Computed values

Ni7Pt2 in P-62m / PBEsol / calculated band gap 0.00 eV
IrNiPd4 in #38, +0.75% (001) biaxial strain / r²SCAN / calculated band gap 0.00 eV
NiCr2SnO6 in #146, +1.5% (11-20) biaxial strain / HSE06 / calculated band gap 4.10 eV
C3H5As3O8 in Cmc21 / evGW0@PBEsol / calculated band gap 4.49 eV